Calculated properties

the nonpolar Pbcn phase of HfO₂ with 12.5% of the cations replaced by Al, 6.25% by Si and 3.12% of the O atoms removed for charge neutrality (fully relaxed, single Hf₂₆Al₄Si₂O₆₂ SQS) was studied in r²SCAN+rVV10, where its effective coordination number of O equals 2.7 and its d_mean(O), bond length equals 2.002 Å.

An ordered monolayer of the carboxylic acid C13H10O2 (R-COOH → RCOO* + ½ H2, R = biphenyl-4-yl) on unmodified iridium (111) (5.24 molecules/nm², 2 per cell) was studied in BEEF-vdW on rev-vdW-DF2 geometries (remark: this kind of calculation missed its lab check; such changes were mostly too negative), where its WF shift vs. uncoated substrate equals -2.36 eV.

An O atom (bonded to 3 Al at 1.74 to 1.83 Å; 3.4 Å from the defect's centre; 1.4 Å into the amorphous Al2O3 from the interface at the N face (000-1) of GaN) at an N dangling bond (backed by three Ga) with O in place of the N (charge 0; 1.2 Å into the GaN from the interface at the N face (000-1) of GaN) in a stack of Al₂O₃ film on the GaN(0001) substrate was studied in PBEsol ΔSCF on HSE06 geometries (remark: atoms' shifts narrowly missed their lab check; one small model of the interface; the glass has partly ordered), where its O 1s binding energy shift with respect to the same atom without the defect equals -0.08 eV, its O 1s ΔBE, initial-state part (with defect minus without, same atom) equals -0.13 eV and its ΔEB^final(O 1s), screening term only, vs. the same atom without the defect equals 0.05 eV.

a shorted capacitor of tetragonal (P4mm) PbZr0.5Ti0.5O3 (001) between Pd(001) electrodes (16 cation planes thick, ending in (Zr,Ti)O2 below and PbO above, ordered alloy, fcc Pd strained to fit the film, single domain, polarized toward the top interface, at the interface that the polarization points toward) was studied in r²SCAN+rVV10 (remark: not checked against measurements), where its number of contacts per unit area between film Pb and electrode Pd atoms equals 25.2 per nm², its shortest distance from a film lead atom to an electrode palladium atom equals 2.89 Å and its average length of interfacial contacts between Pb atoms of the film and Pd atoms of the electrode equals 2.90 Å.